- Al in Fm-3m, Bi on Al's site at the 1/2⟨110⟩ 60° dislocation, Burgers vector 1/2⟨110⟩, line along ⟨110⟩, glide plane (111), one defect per 8.5 Å of line: PBEsol d_NN(Bi) in the bulk 2.93 angstrom, Lowdin charge of Bi, bulk 0.32 e
- Rh in Fm-3m, Rh-site Bi impurity at the 60° dislocation (b = 1/2⟨110⟩), slip vector 1/2⟨110⟩ on (111), line sense along ⟨110⟩, one defect per 8.0 Å of dislocation length: PBEsol d_NN(Bi) in the bulk 2.71 angstrom, Lowdin charge of Bi, bulk 0.10 e
- Mo in Im-3m, bismuth replacing molybdenum at the pure edge (1/2)⟨111⟩ dislocation, slip vector 1/2⟨111⟩ on (110), line sense along ⟨112⟩, one defect per 7.7 Å of dislocation length: PBEsol d_NN(Bi) in the bulk 2.8 angstrom, Lowdin charge of Bi, bulk 0.00 e
- Si in Fd-3m, Bi on Si's site at the Lomer edge dislocation, Burgers vector 1/2⟨110⟩, line along ⟨110⟩, glide plane (001), core structure: 5/7 ring, one defect per 15.4 Å of line: r²SCAN (remark: the crystal between the cell's cores is strongly sheared) nearest-neighbour distance of Bi in the bulk, charge state +1 2.62 angstrom, Löwdin charge of Bi in the bulk, charge state +1 0.31 e